First-principles data

crystal, symmetry, system, experiment, functional, remark, result
ordered Na₂Se₀.₅S₀.₅, No. 123, "SL with (m, n) = (1, 1)", -, PBEsol, -, average lattice thermal conductivity at 300 K 3.576 W/(m·K); 300 K lattice thermal conductivity (LTC) transverse to the c axis 3.678 W/(m·K); lattice thermal conductivity κ_L along c at 300 K 3.372 W/(m·K); orientation-averaged phonon thermal conductivity at 300 K for isotopically pure material 3.602 W/(m·K)
PdInSb, No. 69, -, -, PBEsol, -, bulk modulus B 98 GPa
Sr₂Ni₂Si₅Ge, No. 38, -, -, LDA, doubtful: it includes the strain energy of another functional's geometry, "E_mix (ref. SrNiSi₃ and SrNiGe₃, both I4mm) 2.440 meV per atom"
MnAlIn, No. 74, -, -, HSE06, not the ground state, "E_mix (ref. MnAl₂ and MnIn₂, both P4/mmm) 63.80 meV per atom; VRH Poisson's ratio 0.222; polycrystalline P-wave velocity 4.351 km s⁻¹; polycrystalline transverse sound velocity 2.600 km s⁻¹; Debye temperature derived from elastic moduli 310.2 K"
Ni3B, R-3c, -, -, HSE06, without LO-TO splitting, highest phonon wavenumber at q = 0 (without LO–TO splitting) 677 cm^-1
Ag₂InGaO₄, No. 58, -, -, r²SCAN, -, lowest zone-center optical phonon frequency (negative if imaginary) 28.18 cm^-1
MgTi2Zr, P4mm, -, -, PET-MAD-S 1.6 (machine-learned potential), -, G_H 27.77 GPa; Hill-averaged Young's modulus 73.88 GPa; stiffness matrix element C11 118.7 GPa; stiffness matrix element C12 31.42 GPa; stiffness matrix element C13 63.68 GPa; stiffness matrix element C33 100.4 GPa
Cu2HgGeS2Te2, Fmm2, -, -, PET-MAD-S 1.6 (machine-learned potential), -, formation energy from the elements -0.23 eV atom⁻¹
SrMg₂InAl, No. 107, -, -, LDA, -, volume 25.3 Å³/atom
NiSiGe, No. 31, constrained to the PtSiGe lattice, -, r²SCAN, -, average nearest-neighbor distance 2.398 Å; average of the 8 shortest interatomic distances from the Ni site 2.573 Å
PbCrF₆, No. 148, -, -, PBEsol+DMFT, -, maximum long-time d-shell magnetic moment in the paramagnetic phase 1.977 μB; maximum equal-time d-shell moment 2.221 μB
WPt2Cu, P4/mmm, -, -, SevenNet-l3i5 (machine-learned potential), doubtful: it relaxed to a cell whose proportions differ from the given one's by over 8%, volume 14.8 Å³/atom
CaPtGeSi₂, No. 107, constrained to the CaNiGeSi₂ lattice, -, AM05, -, average DOS within approximately ±0.2 eV of the Fermi level 0.245 states/eV per atom
L10 CoPt, No. 123, "+2% strain along [001], no Poisson relaxation", "unstrained CoPt (phase not stated): band gap 0 eV (metallic, no gap)", PBEsol+DMFT, -, computed E_g 0.00 eV
CsIrS₂, No. 160, -, -, MVS, -, reciprocal of the direction-averaged inverse hole effective mass 1.091 m_e
ordered SrMg₀.₅Zn₀.₅, No. 99, -, -, r²SCAN, -, formation energy from the elements -0.03 eV atom⁻¹
MgScNO, P4/mmm, at 12 GPa, -, PET-OMat-S+D3(BJ) (machine-learned potential), -, volume 9.9 Å³/atom
Y₂IrAuC, No. 123, -, -, LDA, -, formation energy from the elements -0.72 eV atom⁻¹
K₂TlAsI₆, No. 146, -, -, SevenNet-l3i5 (machine-learned potential), -, G_H 1.45 GPa; Hill-averaged Young's modulus 3.95 GPa; stiffness matrix element C11 7.65 GPa; stiffness matrix element C12 5.21 GPa; stiffness matrix element C13 3.47 GPa; stiffness matrix element C33 5.57 GPa
Sr₂AlTaO₆, No. 12, -, -, DD-r2SCANH+SOC, -, computed E_g 6.25 eV
Hg₄S₂SeTe, No. 115, -, -, PBEsol, -, G_H 12.70 GPa; Hill-averaged Young's modulus 35.26 GPa; stiffness matrix element C11 78.51 GPa; stiffness matrix element C12 32.87 GPa; stiffness matrix element C13 46.66 GPa; stiffness matrix element C33 61.97 GPa
SrLaAu2P2, P-3m1, -, -, PET-OMAD-S (machine-learned potential), -, volume 22.2 Å³/atom
HfTaAsP, No. 186, -, -, MS2, -, average DOS within approximately ±0.2 eV of the Fermi level 0.383 states/eV per atom
InGaO₃, No. 161, -, "InGaO3 (β-Ga2O3 type, C2/m): band gap 3.3 eV (approximate)", HSE06, -, computed minimum direct band gap 3.499 eV
Ag₄In, No. 12, -, -, PET-MAD-S 1.6 (machine-learned potential), doubtful, volume 18.2 Å³/atom
CaTi2O5, C2, -, -, r²SCAN, -, cell parameter a 16.88 Å; length of lattice vector b 3.794 Å; lattice constant c 9.048 Å; theoretical density 3.779 g cm⁻³; average nearest-neighbor distance 1.909 Å; conventional-cell β 100.9 °
AgGa₃As₂Se₂, No. 115, "(110) biaxial strain, ε = +2.4%", -, PET-MAD-S 1.6+D3(BJ) (machine-learned potential), -, ΔE vs. the undeformed cell 6.532 meV per atom; half-trace of the in-plane stress tensor (compression negative) 1.818 GPa
PtV₂Si₂, No. 127, constrained to the PtNi₂Si₂ lattice, -, r²SCAN, -, average nearest-neighbor distance 2.376 Å; average of the 13 shortest interatomic distances from the V site 2.654 Å
Cu₂MgTiS₂Se₂, No. 42, -, -, HSE06, -, lowest zone-center optical phonon frequency (negative if imaginary) 57.57 cm^-1
CaAl₂As₂, No. 166, -, -, r²SCAN, -, lowest zone-center optical phonon frequency (negative if imaginary) 92.46 cm^-1; average lattice thermal conductivity at 300 K 14.73 W/(m·K); 300 K lattice thermal conductivity (LTC) transverse to the c axis 15.60 W/(m·K); lattice thermal conductivity κ_L along c at 300 K 12.99 W/(m·K); orientation-averaged phonon thermal conductivity at 300 K for isotopically pure material 14.82 W/(m·K)
ordered Sn₀.₅Ge₀.₂₅Si₀.₂₅, No. 25, under uniaxial strain of -1.5% in the [010] direction, -, HSE06, -, computed E_g 0.00 eV
InGa3Al2N6, Cm, -, -, PET-OMAD-S (machine-learned potential), without LO-TO splitting, highest phonon wavenumber at q = 0 (without LO–TO splitting) 738 cm^-1